Calculations on tricarbonyl(cycloheptatriene)molybdenum adsorbed on methylated amorphous SiO₂ with 2.8 × 10¹⁴ Si-CH₃/cm² and 1.4 × 10¹⁴ OH/cm² (SiOCH model) (simulation cell cross-section 1.45 nm²) with r²SCAN+rVV10 (remark: one patch of a glass that a learned potential made; the slab may have a lower form) yield a shortest distance from the molecule's O to the surface's H of 1.93 Å and a Bader net charge of the adsorbate of 0.02 e.

With r²SCAN+rVV10, we obtain for tetrakis(tert-butoxo)hafnium adsorbed on beta-Si₃N₄ (0001) with 6.0 OH and 6.0 NH groups per nm² (simulation cell cross-section 1.50 nm²) (remark: the slab has a lower form) a shortest distance from the molecule's O to the surface's H of 1.71 Å, a maximum relative elongation of the molecule's Hf–O bonds on adsorption of 4 % and a Bader net charge of the adsorbate of 0.09 e.